DFT results

* MgTi2C (space group R3m): HSE06 hybrid DFT mean density of states in a window of roughly ±0.4 eV centred on EF 0.488 states/eV per atom
* La2CoCuC (space group P4/mmm), platinum-on-copper substitution, on 1 of 6 sublattice sites: WC mean density of states in a window of roughly ±0.4 eV centred on EF 0.614 states/eV per atom
* Sr3Au2Sn2 (space group C2/m), neutral gold-on-tin antisite, 28-site supercell: r2SCAN meta-GGA mean density of states in a window of roughly ±0.4 eV centred on EF 0.455 states/eV per atom
* TiCu4 (space group Pnma), (100) surface, 6.7 Å film: DFT-LDA mean density of states in a window of roughly ±0.4 eV centred on EF 0.687 states/eV per atom
* HfAuAg (space group P4/nmm), neutral hafnium vacancy, 24-site supercell: vdW-DF-cx mean density of states in a window of roughly ±0.4 eV centred on EF 0.520 states/eV per atom
* Ta2CoSi2 (space group C2/m), Mn substituting for Co, 1 in 6: r2SCAN meta-GGA mean density of states in a window of roughly ±0.4 eV centred on EF 0.491 states/eV per atom
* Ni2AuSn4 (space group R-3m), tungsten-on-tin substitution (10-fold site), on 1 of 16 sublattice sites: DFT (PBEsol) mean density of states in a window of roughly ±0.4 eV centred on EF 0.403 states/eV per atom
* Nb3WSeTe7 (space group Cm), neutral tellurium self-interstitial, 36-site supercell: TM mean density of states in a window of roughly ±0.4 eV centred on EF 0.601 states/eV per atom
* Mg5Ag6Cd (space group C2/m): SG4 (remark: doubtful) mean density of states in a window of roughly ±0.4 eV centred on EF 0.267 states/eV per atom
* BaMg6Sn2 (space group P4/mmm), aluminum-on-magnesium substitution (14-fold site), on 1 of 24 sublattice sites: MS1 mean density of states in a window of roughly ±0.4 eV centred on EF 0.344 states/eV per atom
* HfTaNb6 (space group Amm2), manganese-on-tantalum substitution, dopant: Mn, 16.7%: HISS mean density of states in a window of roughly ±0.4 eV centred on EF 0.930 states/eV per atom
* Ti2WMoSe8 (space group Imm2), cadmium-on-titanium substitution, on 1 of 4 sublattice sites: GFN1-xTB (tight binding) mean density of states in a window of roughly ±0.4 eV centred on EF 0.584 states/eV per atom
* Mg4RhCu3 (space group P4/mmm), neutral magnesium-on-copper antisite (site 1 of 3), 32-site supercell: HSE06 hybrid DFT mean density of states in a window of roughly ±0.4 eV centred on EF 0.325 states/eV per atom
* Mo3ScCo8 (space group P-1), pair arrangement: intermediate: DFT (PBEsol) mean density of states in a window of roughly ±0.4 eV centred on EF 1.044 states/eV per atom
* Sc6As5Se (space group C2/m): r²SCAN+rVV10 mean density of states in a window of roughly ±0.4 eV centred on EF 0.206 states/eV per atom
* gupeiite (Fe3Si), iridium-on-iron substitution (next to 8 Fe), on 1 of 24 sublattice sites: r2SCAN meta-GGA mean density of states in a window of roughly ±0.4 eV centred on EF 0.739 states/eV per atom, spin polarisation near the Fermi level -46.07 %, total spin moment per cell 52.44 μB, maximum site-projected spin moment 2.684 μB
* Pt6Ga8Si (space group R-3), neutral gallium vacancy (11-fold site), 30-site supercell: DFT (PBEsol) mean density of states in a window of roughly ±0.4 eV centred on EF 0.248 states/eV per atom
* Co8Si (space group I4/mmm): DFT (PBEsol) mean density of states in a window of roughly ±0.4 eV centred on EF 1.129 states/eV per atom, spin polarisation near the Fermi level -46.21 %, maximum site-projected spin moment 1.437 μB
* Mn2AlB2 MAB phase, tin-on-aluminum substitution, on 1 of 5 sublattice sites: r2SCAN meta-GGA mean density of states in a window of roughly ±0.4 eV centred on EF 0.426 states/eV per atom
* half-Heusler TiNiSb, platinum-on-nickel substitution, on 1 of 8 sublattice sites: DFT (PBEsol) mean density of states in a window of roughly ±0.4 eV centred on EF 1.258 states/eV per atom
* CdGaBiTe (space group R3m): DFT (PBEsol) mean density of states in a window of roughly ±0.4 eV centred on EF 0.066 states/eV per atom
* TiS (space group P63/mmc): SCAN+rVV10 mean density of states in a window of roughly ±0.4 eV centred on EF 0.598 states/eV per atom
* Sn3Si2 (space group Imm2): DFT (PBEsol) (remark: doubtful: it relaxed to a cell whose proportions differ from the given one's by over 8%) mean density of states in a window of roughly ±0.4 eV centred on EF 0.107 states/eV per atom
* Co3Cu3Te8 (space group R-3m), neutral cobalt vacancy, 28-site supercell: DFT-LDA mean density of states in a window of roughly ±0.4 eV centred on EF 0.620 states/eV per atom
* VMo3 (space group Fm-3m): DFT (PBEsol) mean density of states in a window of roughly ±0.4 eV centred on EF 0.548 states/eV per atom
* Ca2Sc3Se6 (space group C2/m): DFT-LDA mean density of states in a window of roughly ±0.4 eV centred on EF 0.303 states/eV per atom
* CaLa3Se4 (space group Pm-3m), neutral selenium-on-calcium antisite, 32-site supercell: HISS mean density of states in a window of roughly ±0.4 eV centred on EF 0.254 states/eV per atom
* Hf3NbCo8 (space group R3m), neutral hafnium vacancy (next to 12 Co, 1 Hf and 3 Nb), 36-site supercell: DFT (PBEsol) mean density of states in a window of roughly ±0.4 eV centred on EF 1.348 states/eV per atom, total spin moment per cell 0.001 μB, maximum site-projected spin moment 0.000 μB
* Ag2CuAl2 (space group R-3m): SOGGA mean density of states in a window of roughly ±0.4 eV centred on EF 0.311 states/eV per atom
* Mg4La2PdAu (space group Amm2): r²SCAN+SOC mean density of states in a window of roughly ±0.4 eV centred on EF 0.572 states/eV per atom
* Mg4Pd2GaAl (space group P-6m2): AM05 (remark: doubtful) mean density of states in a window of roughly ±0.4 eV centred on EF 0.282 states/eV per atom
* MnAl12 (space group Im-3): r²SCAN+SOC mean density of states in a window of roughly ±0.4 eV centred on EF 0.284 states/eV per atom